r²SCAN gives an In atom (bonded to 6 O; 2.88 Å from the defect) at interstitial H (charge +1; as a hydroxyl; nearest metals In at 2.9 Å, In at 2.9 Å, In at 2.9 Å, In at 3.1 Å and In at 3.1 Å) in amorphous-phase In₂O₃ (remark: not checked against measurements; a learned potential made the glass; without the cell's charged background, about 0.2 eV higher per unit of positive charge; with the core hole its sign may differ) an initial-state chemical shift of the In 1s binding energy from its mean in the defect-free film of 0.08 eV and an initial-state In 1s core-level binding energy shift relative to the same atom in the defect-free structure of 0.19 eV.
r²SCAN predicts that an In atom (bonded to 6 O; 3.90 Å from the defect) at an O vacancy (charge +2; the missing O was bonded to 4 In and 1 Zn; nearest metals Zn at 2.2 Å, In at 2.5 Å, In at 2.6 Å, In at 2.7 Å and In at 2.8 Å) in non-crystalline In-Zn oxide of metal composition In:Zn = 5:1 (remark: not checked against measurements; a learned potential made the glass; without the cell's charged background, about 0.2 eV higher per unit of positive charge; with the core hole its sign may differ) has an initial-state chemical shift of the In 1s binding energy from its mean in the defect-free film of 0.34 eV and an initial-state In 1s core-level binding energy shift relative to the same atom in the defect-free structure of 0.20 eV.
r²SCAN gives an In atom (bonded to 6 O; 2.85 Å from the defect) at interstitial H (charge -1; as a hydroxyl; nearest metals Ga at 2.3 Å, Ga at 2.5 Å, In at 2.7 Å, In at 2.9 Å and Ga at 2.9 Å) in a-InGaZnO₄ obtained at a quenching rate of 3 K ps⁻¹ (remark: not checked against measurements; a learned potential made the glass; it may ionize in a larger cell; metals trap two of the electrons, and in HSE06 such forms are almost never as stable as charge +1; includes a lasting rearrangement of the glass; without the cell's charged background, about 0.2 eV higher per unit of positive charge; with the core hole its sign may differ) an initial-state chemical shift of the In 1s binding energy from its mean in the defect-free film of 0.04 eV and an initial-state In 1s core-level binding energy shift relative to the same atom in the defect-free structure of 0.10 eV.
r²SCAN gives an In atom (bonded to 6 O; 3.49 Å from the defect) at interstitial H (charge +1; as a hydroxyl; nearest metals Zn at 2.5 Å, In at 2.5 Å, Zn at 2.7 Å, In at 2.8 Å and Ga at 3.5 Å) in a-In–Ga–Zn–O with cation ratio In:Ga:Zn = 3:1:2 (remark: not checked against measurements; a learned potential made the glass; includes a lasting rearrangement of the glass; without the cell's charged background, about 0.2 eV higher per unit of positive charge; with the core hole its sign may differ) an initial-state chemical shift of the In 1s binding energy from its mean in the defect-free film of -0.37 eV and an initial-state In 1s core-level binding energy shift relative to the same atom in the defect-free structure of 0.11 eV.
r²SCAN predicts that an In atom (bonded to 6 O; 3.20 Å from the defect) at interstitial H (charge -1; as a hydroxyl; nearest metals Zn at 2.3 Å, Zn at 2.3 Å, Zn at 2.5 Å, In at 2.7 Å and In at 3.1 Å) in a-In–Ga–Zn–O with cation ratio In:Ga:Zn = 4:2:3 (remark: not checked against measurements; a learned potential made the glass; it may ionize in a larger cell; metals trap two of the electrons, and in HSE06 such forms are almost never as stable as charge +1; without the cell's charged background, about 0.2 eV higher per unit of positive charge; with the core hole its sign may differ) has an initial-state chemical shift of the In 1s binding energy from its mean in the defect-free film of -0.07 eV and an initial-state In 1s core-level binding energy shift relative to the same atom in the defect-free structure of -0.11 eV.
r²SCAN gives an In atom (bonded to 5 O; 2.61 Å from the defect) at an O vacancy holding two H (charge +2; as one H on metal and a hydroxyl; the missing O was bonded to 1 In and 3 Zn; nearest metals Zn at 1.7 Å, Zn at 2.2 Å, Zn at 2.2 Å, In at 2.5 Å and Zn at 3.0 Å) in a-In–Ga–Zn–O with cation ratio In:Ga:Zn = 2:1:3 (remark: not checked against measurements; a learned potential made the glass; without the cell's charged background, about 0.2 eV higher per unit of positive charge; with the core hole its sign may differ) an initial-state chemical shift of the In 1s binding energy from its mean in the defect-free film of 0.11 eV and an initial-state In 1s core-level binding energy shift relative to the same atom in the defect-free structure of 0.80 eV.
r²SCAN gives an In atom (with a share of the trapped electrons; neighbours O at 2.14, 2.21, 2.25 and 2.40 Å; nearest metal Ga at 2.89 Å; 1.68 Å from the defect) at an O vacancy (charge 0; the missing O was bonded to 2 In and 1 Ga; nearest metals Ga at 1.6 Å, In at 1.7 Å, In at 2.2 Å, Zn at 3.8 Å and In at 3.9 Å) in amorphous In-Ga-Zn oxide (In:Ga:Zn = 2:1:1) (remark: not checked against measurements; a learned potential made the glass; with the core hole its sign may differ) an initial-state chemical shift of the In 1s binding energy from its mean in the defect-free film of 0.62 eV and an initial-state In 1s core-level binding energy shift relative to the same atom in the defect-free structure of 0.62 eV.
r²SCAN gives an In atom (bonded to 6 O; to 5 O without the defect; 2.95 Å from the defect) at interstitial H (charge -1; as a hydroxyl; nearest metals Zn at 2.5 Å, In at 2.6 Å, In at 2.7 Å, Zn at 2.8 Å and In at 2.8 Å) in amorphous In-Zn oxide (In:Zn = 1:1) (remark: not checked against measurements; a learned potential made the glass; it may ionize in a larger cell; metals trap two of the electrons, and in HSE06 such forms are almost never as stable as charge +1; includes a lasting rearrangement of the glass; without the cell's charged background, about 0.2 eV higher per unit of positive charge; with the core hole its sign may differ) an initial-state chemical shift of the In 1s binding energy from its mean in the defect-free film of 0.16 eV and an initial-state In 1s core-level binding energy shift relative to the same atom in the defect-free structure of -0.10 eV.
r²SCAN gives an In atom (bonded to 6 O; 3.86 Å from the defect) at an O vacancy holding one H (charge -1; as H on metal; the missing O was bonded to 2 In, 1 Ga and 1 Zn; nearest metals In at 1.8 Å, In at 1.9 Å, In at 2.7 Å, In at 3.3 Å and Ga at 3.6 Å) in amorphous In-Ga-Zn oxide (In:Ga:Zn = 5:1:3) (remark: not checked against measurements; a learned potential made the glass; it may ionize in a larger cell; metals trap two of the electrons, and in HSE06 such forms are almost never as stable as charge +1; without the cell's charged background, about 0.2 eV higher per unit of positive charge; with the core hole its sign may differ) an initial-state chemical shift of the In 1s binding energy from its mean in the defect-free film of 0.00 eV and an initial-state In 1s core-level binding energy shift relative to the same atom in the defect-free structure of -0.14 eV.
r²SCAN predicts that an In atom (neighbours O at 2.06, 2.07, 2.13, 2.16 and 2.26 Å; nearest metal Ga at 2.92 Å; 2.65 Å from the defect) at interstitial H (charge +1; as a hydroxyl; nearest metals In at 2.5 Å, In at 2.7 Å, Ga at 2.7 Å, In at 2.8 Å and In at 2.9 Å) in a-In–Ga–Zn–O with cation ratio In:Ga:Zn = 10:1:1 (remark: not checked against measurements; a learned potential made the glass; includes a lasting rearrangement of the glass; without the cell's charged background, about 0.2 eV higher per unit of positive charge; with the core hole its sign may differ) has an initial-state chemical shift of the In 1s binding energy from its mean in the defect-free film of 0.21 eV and an initial-state In 1s core-level binding energy shift relative to the same atom in the defect-free structure of 0.48 eV.
r²SCAN predicts that an In atom (with a share of the trapped electrons; neighbours O at 2.14, 2.26, 2.27 and 2.40 Å; nearest metal In at 2.94 Å; 3.17 Å from the defect) at interstitial H (charge -1; as a hydroxyl; nearest metals In at 2.6 Å, Zn at 2.7 Å, In at 2.7 Å, In at 2.7 Å and Zn at 2.8 Å) in amorphous In-Zn oxide (In:Zn = 2:1) (remark: not checked against measurements; a learned potential made the glass; it may ionize in a larger cell; metals trap two of the electrons, and in HSE06 such forms are almost never as stable as charge +1; without the cell's charged background, about 0.2 eV higher per unit of positive charge; with the core hole its sign may differ) has an initial-state chemical shift of the In 1s binding energy from its mean in the defect-free film of 0.20 eV and an initial-state In 1s core-level binding energy shift relative to the same atom in the defect-free structure of 0.25 eV.
r²SCAN predicts that an In atom (bonded to 6 O; 2.51 Å from the defect) at interstitial H (charge +1; as a hydroxyl; nearest metals Zn at 2.4 Å, Zn at 2.5 Å, In at 2.5 Å, Zn at 2.5 Å and Ga at 2.6 Å) in a-In–Ga–Zn–O with cation ratio In:Ga:Zn = 5:1:6 (remark: not checked against measurements; a learned potential made the glass; without the cell's charged background, about 0.2 eV higher per unit of positive charge; with the core hole its sign may differ) has an initial-state chemical shift of the In 1s binding energy from its mean in the defect-free film of 0.27 eV and an initial-state In 1s core-level binding energy shift relative to the same atom in the defect-free structure of 0.20 eV.
r²SCAN predicts that an In atom (with a share of the trapped electrons; neighbours O at 2.15, 2.18, 2.19 and 2.20 Å; nearest metal In at 2.97 Å; 2.79 Å from the defect) at interstitial H (charge -1; as a hydroxyl; nearest metals In at 2.5 Å, In at 2.7 Å, In at 2.7 Å, In at 2.7 Å and In at 2.8 Å) in non-crystalline In-Ga oxide of metal composition In:Ga = 3:1 (remark: not checked against measurements; a learned potential made the glass; it may ionize in a larger cell; metals trap two of the electrons, and in HSE06 such forms are almost never as stable as charge +1; without the cell's charged background, about 0.2 eV higher per unit of positive charge; with the core hole its sign may differ) has an initial-state chemical shift of the In 1s binding energy from its mean in the defect-free film of 0.10 eV and an initial-state In 1s core-level binding energy shift relative to the same atom in the defect-free structure of -0.14 eV.
r²SCAN predicts that an In atom (bonded to 5 O; to 6 O without the defect; 2.60 Å from the defect) at an O vacancy holding one H (charge +1; as H on metal; the missing O was bonded to 4 In; nearest metals In at 2.0 Å, In at 2.3 Å, In at 2.6 Å, In at 2.6 Å and In at 3.5 Å) in a-In–Ga–Zn–O with cation ratio In:Ga:Zn = 4:1:1 (remark: not checked against measurements; a learned potential made the glass; without the cell's charged background, about 0.2 eV higher per unit of positive charge; with the core hole its sign may differ) has an initial-state chemical shift of the In 1s binding energy from its mean in the defect-free film of 0.20 eV and an initial-state In 1s core-level binding energy shift relative to the same atom in the defect-free structure of 0.25 eV.
r²SCAN predicts that an In atom (bonded to 6 O; 2.58 Å from the defect) at interstitial H (charge +1; as a hydroxyl; nearest metals Zn at 2.5 Å, Zn at 2.5 Å, In at 2.6 Å, Zn at 2.7 Å and In at 2.7 Å) in a-In–Ga–Zn–O with cation ratio In:Ga:Zn = 1:1:4 (remark: not checked against measurements; a learned potential made the glass; includes a lasting rearrangement of the glass; without the cell's charged background, about 0.2 eV higher per unit of positive charge; with the core hole its sign may differ) has an initial-state chemical shift of the In 1s binding energy from its mean in the defect-free film of -0.28 eV and an initial-state In 1s core-level binding energy shift relative to the same atom in the defect-free structure of 0.10 eV.
r²SCAN predicts that an In atom (bonded to 5 O; 3.65 Å from the defect) at interstitial H (charge +1; as a hydroxyl; nearest metals Zn at 2.2 Å, Zn at 2.4 Å, Ga at 2.4 Å, Zn at 2.5 Å and Zn at 2.5 Å) in a-In–Ga–Zn–O with cation ratio In:Ga:Zn = 1:3:2 (remark: not checked against measurements; a learned potential made the glass; without the cell's charged background, about 0.2 eV higher per unit of positive charge; with the core hole its sign may differ) has an initial-state chemical shift of the In 1s binding energy from its mean in the defect-free film of 0.04 eV and an initial-state In 1s core-level binding energy shift relative to the same atom in the defect-free structure of -0.15 eV.